When the neutral H interstitial in tetragonal InGa4Al3P8 in P-4m2 (32 atoms/cell) is calculated with DFT-r2SCAN, the largest shift of a host atom is 0.281 Å.
When the neutral Se self-interstitial in trigonal WVS3Se in P3m1 (36 atoms/cell) is calculated with r2SCAN+D3(BJ), the largest shift of a host atom is 0.776 Å.
When the neutral Cl self-interstitial in trigonal TlCdCrCl6 in P312 (27 atoms/cell) is calculated with DFT-r2SCAN, the largest shift of a host atom is 2.377 Å.
When the neutral F self-interstitial in rhombohedral ReAgF6 in R-3 (32 atoms/cell) is calculated with DFT-PBEsol, the largest shift of a host atom is 1.381 Å.
When a neutral Pt vacancy (14-fold site) in Pt3Ni5GeSi3 in Pm (24-atom cell) is calculated with DFT-r2SCAN, the largest shift of a host atom is 0.159 Å.
When the neutral In self-interstitial in tetragonal La4InTe3 in I4/mmm (32 atoms/cell) is calculated with DFT-r2SCAN, the largest shift of a host atom is 0.424 Å.
When a neutral In interstitial in In2Ga2PAs3 in Fmm2 (32-atom cell) is calculated with DFT-r2SCAN, the largest shift of a host atom is 0.240 Å.
We ran DFT-r2SCAN on the neutral H interstitial in trigonal Ba3ZrCr2O9 in P-3m1 (30 atoms/cell) (remark: doubtful: the cell's symmetry or starting geometry may have kept it from a lower structure) and found that its largest shift of a host atom is 0.235 Å.
We ran DFT-r2SCAN on a neutral Sc monovacancy (next to 2 Se) in monoclinic Sc6Te2Se in C2/m (27 atoms/cell) and found that its largest shift of a host atom is 0.135 Å.
When a neutral Cd interstitial in ScCd3InO6 in R3m (44-atom cell) is calculated with DFT-r2SCAN, the largest shift of a host atom is 1.311 Å.
When the neutral Na self-interstitial in trigonal RbNaIrF6 in P312 (27 atoms/cell) is calculated with DFT-r2SCAN, the largest shift of a host atom is 0.235 Å.
When a neutral O interstitial in Zr3C2Si in P63/mmc (36-atom cell) is calculated with DFT-r2SCAN, the largest shift of a host atom is 0.602 Å.